Simulation summary

r²SCAN gives V_Si near SiO2/4H-SiC on the polar (0001) and (000-1) faces (3.2 Å into the 4H-SiC from interface 1, the Si face, (0001), of 4H-SiC against SiO2, at a site bonded to 4 C) (remark: one site in one model; one charge is only metastable; the same calculation in HSE06 missed its lab check) a position of the -3/-4 charge transition level relative to the valence-band maximum of 4H-SiC of 2.89 eV.